{"compound": "amorphous phase of InGaZnO4 (3 K/ps quench)", "system": "O atom (bonded to 2 In, 1 Ga and 1 Zn at 1.85 to 2.30 Å), pristine structure from quench run 6", "method": "r²SCAN with semicore states", "remark": "such values missed their lab check; a learned potential made the glass", "¹⁷O quadrupolar coupling constant C_Q [MHz]": 1.86}